r2SCAN+rVV10 run on cubic gallium mononitride finished: cohesive energy = 4.62 eV per atom [measured: GaN (P63mc): cohesive energy = 4.48 eV per atom (printed per chemical bond, four bonds per atom pair)]
r2SCAN+rVV10 run on body-centered cubic elemental lithium finished: cohesive energy = 1.62 eV per atom [measured: cohesive energy = 1.67 eV per atom (sublimation energy)]
r2SCAN run on green phase CuYb2BaO5 finished: cohesive energy = 5.45 eV per atom
r2SCAN run on NiLuSi3 [#65] finished: cohesive energy = 5.26 eV per atom
r2SCAN run on PGO [#143] finished: cohesive energy = 4.53 eV per atom
r2SCAN run on Re2P [#62] finished: cohesive energy = 6.36 eV per atom
r2SCAN run on D023 hafnium trialuminide finished: cohesive energy = 4.75 eV per atom
r2SCAN run on hcp Cd [P63/mmc] finished: cohesive energy = 1.08 eV per atom [measured: cohesive energy = 111.8 kJ/mol (atomization enthalpy at 298 K, not 0 K)]
r2SCAN run on spinel zinc chromite finished: cohesive energy = 5.11 eV per atom
r2SCAN run on CaF2-type cobalt disilicide finished: cohesive energy = 5.08 eV per atom [measured: cohesive energy = 341.1 kcal/mol (latent heat of sublimation)]
r2SCAN+rVV10 run on Rb3Ta2AsS11 [Cc] finished: cohesive energy = 4.30 eV per atom
r2SCAN run on Sn4As3 [#166] finished: cohesive energy = 3.15 eV per atom
r2SCAN run on spinel zinc gallium oxide [#227] finished: cohesive energy = 4.62 eV per atom
r2SCAN run on monoclinic indium orthotantalate finished: cohesive energy = 6.22 eV per atom
r2SCAN run on Sr4V2O21Se6 [#43] finished: cohesive energy = 4.67 eV per atom
r2SCAN run on Pt3Nb [#11] finished: cohesive energy = 6.59 eV per atom
r2SCAN+rVV10 run on Bi3CsSe5 [#62] finished: cohesive energy = 3.12 eV per atom
r2SCAN run on Mg48Si34O85(OH)62 [Pm] finished: cohesive energy = 5.22 eV per atom
RPA run on HfAg [P4/nmm], on the r2SCAN structure finished: cohesive energy = 4.63 eV per atom
r2SCAN run on CuV2S4 [Fd-3m] finished: cohesive energy = 4.56 eV per atom
r2SCAN+rVV10 run on CsCl-type ammonium chloride [#215] finished: cohesive energy = 3.28 eV per atom [measured: NH4Cl (solid, Pm-3m): cohesive energy = 1779.4 kJ/mol, or 3.0737 eV per atom (enthalpy of atomisation at 298 K)]
RPA run on sodium hydride [#225], at the r2SCAN geometry finished: cohesive energy = 1.99 eV per atom [measured: cohesive energy = 1.98 eV per atom]
diffusion Monte Carlo run on orthorhombic lithium tetrahydridoborate, at the r2SCAN geometry finished: cohesive energy = 3.23 eV per atom
r2SCAN+rVV10 run on α-Cs3Sb2Cl9 [P321] finished: cohesive energy = 3.13 eV per atom
RPA run on PtZr [#63], at the r2SCAN geometry finished: cohesive energy = 6.89 eV per atom
r2SCAN run on half-Heusler SnPdHf [#216] finished: cohesive energy = 5.35 eV per atom
RPA run on tetragonal Mn2Sb [P4/nmm], on the r2SCAN structure finished: cohesive energy = 2.79 eV per atom
r2SCAN run on Mn3Sn [P63/mmc] finished: cohesive energy = 3.27 eV per atom
r2SCAN run on CaGa2O4 [Pna21] finished: cohesive energy = 5.19 eV per atom
r2SCAN run on luberoite (Pt5Se4) finished: cohesive energy = 4.65 eV per atom
r2SCAN+rVV10 run on CdI2-type manganous iodide finished: cohesive energy = 2.94 eV per atom [measured: cohesive energy = 2.64 eV per atom (heats of formation)]
r2SCAN run on cubic trihafnium tetranitride [#220] finished: cohesive energy = 7.30 eV per atom